Calculated properties

Q: What does r2SCAN with spin–orbit coupling give for HfOS in P213?
A: The valence-band split-off energy is 0.20 eV, the VB spin splitting is 1 meV and the conduction-band spin splitting is 74 meV.

Q: What does r2SCAN with spin–orbit coupling give for the lithium magnesium cadmium arsenide Li2MgCdAs2 in P-4m2?
A: The valence-band split-off energy is 0.27 eV, the VB spin splitting is 0.00 meV and the conduction-band spin splitting is 0.00 meV.

Q: What does r2SCAN with spin–orbit coupling give for AcBrFI in R3m?
A: The valence-band split-off energy is 0.98 eV, the VB spin splitting is 0.00 meV and the conduction-band spin splitting is 0.00 meV.

Task: estimate the r2SCAN with spin–orbit coupling result for the lutetium rhodium fluoride LuRhF6 in Fm-3m.
Answer: valence-band split-off energy 0.24 eV, VB spin splitting 0.00 meV, linear-in-k valence-band spin-splitting parameter 0.00 eV Å, conduction-band spin splitting 0.00 meV and spin-splitting strength α in the conduction band 0.00 eV Å

Task: estimate the r2SCAN with spin–orbit coupling result for the copper magnesium indium telluride CuMgInTe3 in Cm.
Answer: valence-band split-off energy 0.45 eV, VB spin splitting 2 meV, linear-in-k valence-band spin-splitting parameter 0.29 eV Å, conduction-band spin splitting 3 meV and spin-splitting strength α in the conduction band 0.37 eV Å

Q: What does r2SCAN with spin–orbit coupling give for the indium aluminum phosphide In3AlP4 in P-43m?
A: The valence-band split-off energy is 0.095 eV, the VB spin splitting is 0.00 meV and the conduction-band spin splitting is 0.00 meV.

Q: What does r2SCAN with spin–orbit coupling give for KNa2SbSe4 in I-42m?
A: The valence-band split-off energy is 0.21 eV, the VB spin splitting is 2 meV, the linear-in-k valence-band spin-splitting parameter is 0.07 eV Å and the conduction-band spin splitting is 0.00 meV.

Q: What does r2SCAN with spin–orbit coupling give for Li3O3Sb in I-43m?
A: The valence-band split-off energy is 0.036 eV, the VB spin splitting is 0.00 meV, the spin-orbit split-off energy of the conduction band is 0.15 eV and the conduction-band spin splitting is 0.00 meV.